Calculated properties

r²SCAN gives Ta3CrAl2C2 (space group No. 156) ((0001) biaxial strain, ε = +1%) a DOS within ~0.2 eV of EF of 0.364 states/eV per atom, an E(ε) − E(0) of 3.086 meV/atom and a mean biaxial stress (tension positive) of 3.622 GPa.

rMS-RPBEl gives AuPd2In2 (space group I4mm) (on the lattice of AuCu2In2) a DOS within ~0.2 eV of EF of 0.417 states/eV per atom.

PBEsol predicts that FePd5Sb (space group No. 123) (-2.25% uniaxial strain parallel to [110]) has an average Poisson strain of 0.728 %.

r²SCAN gives Sc2MnAgC (space group No. 123) ([001]–[110] shear strain: +2.25%) a reflectance at 589 nm of 38.77 %, a RI at 589 nm of 2.577, an optical constant k at λ = 589 nm of 2.010, a RI at 193 nm of 1.538 and an optical constant k at λ = 193 nm of 1.880.

r²SCAN gives InGaAl8As4P6 (space group No. 6) ((001) biaxial strain, ε = -1.5%) a directional harmonic mean hole mass ⟨1/mh*⟩⁻¹ of 0.341 m0, an E(ε) − E(0) of 5.939 meV/atom and a mean biaxial stress (tension positive) of -2.930 GPa.

PET-OMat-S+D3(BJ) (machine-learned potential) predicts that NaCuHgSiS4 (space group No. 82) has a single-crystal elastic constant C44 of 18.95 GPa, a polycrystalline Poisson's ratio ν (Hill average) of 0.371, a polycrystalline P-wave velocity of 4.297 km s⁻¹, a transverse sound velocity vt of the polycrystalline aggregate of 1.944 km s⁻¹ and a Debye temperature derived from elastic moduli of 236.0 K.

BLYP predicts that RbNaCdTe2 (space group No. 5) has a calculated E_gap of 1.06 eV.

PBEsol predicts that Pb2VO4 (space group I4/mmm) has a magnetic moment per atom of 0.13 Bohr magnetons per atom.